Calculated properties

LDA gives hexagonal platinum silicide (P6_3mc) (remark: doubtful: it includes the strain energy of another functional's geometry) an energy relative to the Pnma structure of 372.5 meV/atom.
rVV10 predicts that CuAl (R-3m) (remark: doubtful) has a mean Fermi velocity of 7.650 10⁵ m/s.
PBEsol gives TaAlCo6 (P-6m2) a formation energy of -0.18 eV per atom.
WC gives anatase (titania) (at 6 GPa) a computed smallest direct gap of 2.483 eV. In the lab, TiO2 (anatase, I41/amd) at ambient pressure shows a smallest direct gap of 3.5 eV.
rigid-ion Morse (force field) gives Ba2TiZrO6 (P4/mmm) (-2% uniaxial strain along [100]) an energy relative to the unstrained cell of 4.693 meV/atom and a uniaxial stress, positive in tension of -5.498 GPa.
PBEsol predicts that tetragonal Ti4Ru5Ni (P4/mmm) has a net magnetic moment of 0.13 μB per atom.
r²SCAN gives hexagonal Cu5Co3 (P-6m2) (at 12 GPa) a net magnetic moment of 0.67 μB per atom.
GLLB-SC predicts that ZnCd2WN4 (Pc) (-1.5% biaxial strain in the (001) plane) has a computed smallest direct gap of 2.869 eV.
PBE predicts that cubic LuPdZnAl (F-43m) has a lowest optical phonon at the zone centre (negative if imaginary) of 93.54 cm⁻¹.
WC predicts that Ga3Al3As5Sb (P3m1) (+3% biaxial strain in the (10-10) plane, other dimensions held) has a computed band gap of 0.00 eV.
PET-OMAD-S (machine-learned potential) predicts that orthorhombic AgCu2Sn (Pmn2_1) (+1% biaxial strain in the (001) plane, other dimensions held) has an energy relative to the unstrained cell of 2.154 meV/atom and a mean in-plane stress, positive in tension of 2.228 GPa.
r²SCAN gives hexagonal manganese diboride (P6/mmm) (+1.6% biaxial strain in the (0001) plane) a net magnetic moment of 0.00 μB per atom. In the lab, unstrained MnB2 (AlB2 type, P6/mmm) shows a saturation moment per atom of 0.0633 μB.
PBE predicts that Heusler MnRu2Si (Fm-3m) (+1.5% biaxial strain in the (001) plane) has a computed band gap of 0.00 eV.
r²SCAN predicts that TaNbP2 (Imm2) (-2% biaxial strain in the (010) plane) has a lowest optical phonon at the zone centre (negative if imaginary) of 167.6 cm⁻¹.
PBEsol predicts that orthorhombic ordered GeS0.25Se0.75 (Pmmm) has a formation energy of -0.24 eV per atom.
PET-OMat-S (machine-learned potential) gives tetragonal Ni3Ag3Sn2 (P-4m2) (-2% biaxial strain in the (110) plane) an energy relative to the unstrained cell of 1.798 meV/atom and a mean in-plane stress, positive in tension of -0.847 GPa.
LDA gives trigonal SnSi2Ge3 (P3m1) (-0.5% uniaxial strain along [0001]) a mean transverse strain of 0.095 %.
PBE+D3 gives orthorhombic Li8SiGeO8 (Amm2) a hole mass (harmonic mean over directions) of 2.916 m_e.
PBEsol gives orthorhombic VAsBr (Cmmm) (at 2 GPa) a net magnetic moment of 0.00 μB per atom.
vdW-DF-cx gives orthorhombic Ti2NbN3 (Cmmm) a volume of 9.9 Å³ per atom.
PBE+D3(BJ) gives rhombohedral SbGaSe2Te (R3m) a volume of 25.2 Å³ per atom.
PBEsol gives monoclinic TiSi2O6 (C2) (+1.6% uniaxial strain along [010], other dimensions held) a hole mass (harmonic mean over directions) of 2.696 m_e.
r²SCAN predicts that trigonal AlBP2 (P3m1) has a computed smallest direct gap of 1.209 eV.
PBE gives K3LiCr2O8 (P-3m1) (remark: doubtful: it includes the strain energy of another functional's geometry) a formation energy of -2.01 eV per atom.
PBEsol gives orthorhombic ordered InTe0.5S0.5 (Fmmm) (at 4 GPa) a lattice constant a of 6.847 Å, a lattice constant b of 10.81 Å, a lattice constant c of 10.67 Å, a density of 6.551 g/cm³, a mean distance to the nearest neighbour of 2.760 Å and a shortest distance from Te to its first shell of neighbours of 2.797 Å.
PBEsol predicts that monoclinic MgZnW2O8 (P2) (-2% biaxial strain in the (001) plane) has a mean electron effective mass of 2.04 electron masses.
PBEsol gives tetragonal Li4AsH (I4_1/a) (-1.5% uniaxial strain along [001]) a mean electron effective mass of 0.30 electron masses.
r²SCAN predicts that Cu2GeSe3 (Cm) has a density of states within about 0.4 eV of the Fermi level of 0.381 states/eV per atom.
GLLB-SC predicts that Sn3GeO4 (C2/m) (at 3 GPa) (remark: doubtful) has a hole mass (harmonic mean over directions) of 1.359 m_e.
PBEsol gives monoclinic W2HfSnS8 (C2/m) a formation energy of -0.77 eV per atom.
PBE predicts that trigonal MgZn2O3 (P3m1) (P3m1 order with 33% unlike pairs) has a formation energy of -1.85 eV per atom.
PBEsol gives trigonal TaMo2CrN4 (P3m1) (at 9 GPa) (remark: doubtful) a lattice constant a of 2.815 Å, a lattice constant c of 10.94 Å, a density of 10.64 g/cm³, a mean distance to the nearest neighbour of 2.107 Å, a shortest distance from Mo to its first shell of neighbours of 2.116 Å and a longest distance from Mo to its first shell of neighbours of 2.187 Å.